DFT results

When Ti2Mo2Rh(110) surface (I4/mmm) (thickness t = 6.6 Å) is calculated with r2SCAN meta-GGA, the density of states within about 0.2 eV of the Fermi energy is 1.082 states/eV per atom.

We ran HSE06 hybrid DFT on NiCuIn4(101) surface (P4/mmm) (thickness t = 10.7 Å) (remark: doubtful) and found that its density of states within about 0.2 eV of the Fermi energy is 0.384 states/eV per atom.

We ran rMS-RPBEl on a sheet of 4Hb-TaS2 (P63/mmc) (1 layer) and found that its density of states within about 0.2 eV of the Fermi energy is 0.505 states/eV per atom.

When the (110) surface of MnPd3Al4 (P4/mmm) (6.3 Å film) is calculated with DFT (PBEsol), the density of states within about 0.2 eV of the Fermi energy is 0.499 states/eV per atom, the spin polarization near EF is -9.28 % and the maximum spin magnetic moment on a single atom is 2.934 μB.

We ran DFT (PBEsol) on RhCu3(100) surface (I4/mmm) (thickness t = 5.5 Å) and found that its density of states within about 0.2 eV of the Fermi energy is 1.123 states/eV per atom.

When the (100) surface of HfPdCuSi2 (I-4m2) (5.6 Å film) is calculated with r2SCAN meta-GGA, the density of states within about 0.2 eV of the Fermi energy is 0.694 states/eV per atom.

When Cr8Rh(101) surface (I4/mmm) (thickness t = 10.8 Å) is calculated with r2SCAN+rVV10, the density of states within about 0.2 eV of the Fermi energy is 0.980 states/eV per atom.

We ran GAM on Pt2NiCuAl6 (Cm) and found that its density of states within about 0.2 eV of the Fermi energy is 0.226 states/eV per atom.

We ran DFT (PBEsol) on ScFe4As2(100) surface (P42/mnm) (thickness t = 10.4 Å) and found that its density of states within about 0.2 eV of the Fermi energy is 0.983 states/eV per atom, its spin polarization near EF is 14.33 % and its maximum spin magnetic moment on a single atom is 2.419 μB.

We ran DFT (PBEsol) on a (001) film of Ta3Mo4 (about 11 Å thick ({100} on the underlying cubic axes), with W for the outermost Mo) and found that its density of states within about 0.2 eV of the Fermi energy is 1.550 states/eV per atom.

We ran DFT-LDA on TiAgAl2(110) surface (P4mm) (thickness t = 8.4 Å) and found that its density of states within about 0.2 eV of the Fermi energy is 0.662 states/eV per atom.

We ran HSE06 hybrid DFT on MnCo4Ni4(100) surface (I4/mmm) (thickness t = 14.8 Å) and found that its density of states within about 0.2 eV of the Fermi energy is 0.269 states/eV per atom, its spin polarization near EF is 0.82 % and its maximum spin magnetic moment on a single atom is 3.838 μB.

We ran DFT (PBEsol) on the (110) surface of LaYRuCu (F-43m) (12.2 Å film) and found that its density of states within about 0.2 eV of the Fermi energy is 0.629 states/eV per atom.

When WAlO4(010) surface (Cmmm) (thickness t = 6.6 Å) is calculated with DFT-LDA, the density of states within about 0.2 eV of the Fermi energy is 0.443 states/eV per atom.

We ran MS0 on Nb2Se(100) surface (C2/m) (thickness t = 20.8 Å) and found that its density of states within about 0.2 eV of the Fermi energy is 0.534 states/eV per atom.

We ran r2SCAN meta-GGA on MgTiNi(100) surface (P4/nmm) (thickness t = 4.5 Å) and found that its density of states within about 0.2 eV of the Fermi energy is 1.135 states/eV per atom.

When C40 titanium disilicide (P6222) is calculated with vdW-DF2, the density of states within about 0.2 eV of the Fermi energy is 0.433 states/eV per atom.

We ran HLE17 on Mn2Te3 (P63/mcm) and found that its density of states within about 0.2 eV of the Fermi energy is 0.458 states/eV per atom, its spin polarization near EF is 27.40 % and its maximum spin magnetic moment on a single atom is 3.956 μB.

When CaYS2(110) surface (P4/mmm) (thickness t = 11.0 Å) is calculated with r2SCAN meta-GGA, the density of states within about 0.2 eV of the Fermi energy is 0.285 states/eV per atom.

We ran vdW-DF2 on Y3ScIr4(110) surface (P4/mmm) (thickness t = 11.6 Å) (remark: doubtful) and found that its density of states within about 0.2 eV of the Fermi energy is 0.835 states/eV per atom.

When ZrNbN (P4/nmm) is calculated with DFT (PBEsol), the density of states within about 0.2 eV of the Fermi energy is 0.450 states/eV per atom.

We ran r2SCAN meta-GGA on a (001) film of V2W5 (approximately 14 Å thick, {310} in cubic notation, with tantalum replacing the outermost tungsten) and found that its density of states within about 0.2 eV of the Fermi energy is 0.744 states/eV per atom.

We ran HISS on Pd3Se2(100) surface (Cmcm) (thickness t = 5.4 Å) (remark: doubtful) and found that its density of states within about 0.2 eV of the Fermi energy is 0.288 states/eV per atom.

When MnFe2Ni (R-3m) is calculated with AM05 (remark: doubtful), the density of states within about 0.2 eV of the Fermi energy is 1.335 states/eV per atom, the average Fermi velocity is 2.841 10⁵ m/s, the spin polarization near EF is -10.77 % and the maximum spin magnetic moment on a single atom is 1.207 μB.

When a (010) film of CaIr2B2 (thickness ≈ 9 Å, Gd substituted for the outermost Ca) is calculated with r2SCAN meta-GGA, the density of states within about 0.2 eV of the Fermi energy is 0.322 states/eV per atom, the spin polarization near EF is 0.59 % and the maximum spin magnetic moment on a single atom is 7.070 μB.

We ran vdW-DF3-opt1 on a (110) film of Ru4RhAl5 (approximately 9 Å thick, {310} in cubic notation, with gallium replacing the outermost aluminum) and found that its density of states within about 0.2 eV of the Fermi energy is 0.864 states/eV per atom.

We ran vdW-DF2 on the (11-20) surface of Ni2CuAl2 (P3m1) (5.9 Å film) and found that its density of states within about 0.2 eV of the Fermi energy is 0.558 states/eV per atom.

When the (110) surface of ThAu2In (Fm-3m) (5.0 Å film) is calculated with HSE06 hybrid DFT (remark: doubtful), the density of states within about 0.2 eV of the Fermi energy is 0.507 states/eV per atom.

We ran SOGGA on La2NiGa6(311) surface (Fm-3m) (thickness t = 10.6 Å) and found that its density of states within about 0.2 eV of the Fermi energy is 0.440 states/eV per atom.

When Ta2Pt4Ni3 (C2/m) is calculated with HSE06 hybrid DFT, the density of states within about 0.2 eV of the Fermi energy is 0.433 states/eV per atom.

When Fe3Co2 (P4/mmm) is calculated with DFT (PBEsol), the density of states within about 0.2 eV of the Fermi energy is 0.616 states/eV per atom, the spin polarization near EF is -34.66 % and the maximum spin magnetic moment on a single atom is 2.763 μB.

When Ti5GaSb2(101) surface (I4/mcm) (thickness t = 4.6 Å) is calculated with HSE06 hybrid DFT, the density of states within about 0.2 eV of the Fermi energy is 0.750 states/eV per atom.